Simulation summary

At the DFT-PBEsol level, interstitial F in a stack of amorphous Al2O3 between Ru(0001) electrodes (3.5 Å inside the electrode from interface 2, 10.5×10¹³ per cm²) (remark: one site in one model; only its sign was checked against measurements) shows an electron barrier shift (positive for an increase in effective work function) of -0.06 eV.
At the DFT-r2SCAN level, O_i in an m-HfO$_2$(010) stack with Mo(110) electrodes on both sides (in m-HfO$_2$, 3.5 Å from the electrode surface plane at interface 1, areal density 9.4×10¹³ cm⁻²) (remark: one site in one model; the defect moves or rebonds away from this site; only its sign was checked against measurements) shows an electron barrier shift (positive for an increase in effective work function) of 0.04 eV.
At the LAK level, F on N's site in a stack of monoclinic HfO$_2$(010) between TiN(001) electrodes with 7.5 more O per nm² (in the interfacial atomic layer of the electrode at interface 1, 5 Ti nearest neighbours, areal density 9.4×10¹³ cm⁻²) (remark: one site in one model; includes a wider rearrangement of the stack; only its sign was checked against measurements) shows an electron barrier shift (positive for an increase in effective work function) of 0.07 eV.